First-principles data

compound, space group, theory, result
TaNbRu intermetallic, Fmm2, r2SCAN+D3(BJ)+SOC, density of states within about 0.4 eV of the Fermi level 0.804 states/eV per atom; energy of mixing from Ta2Ru and Nb2Ru in the I4/mmm structure -1.568 meV/atom
As1 Cu1 Ge1 Se1, R3m, PBEsol, formation energy -0.13 eV/atom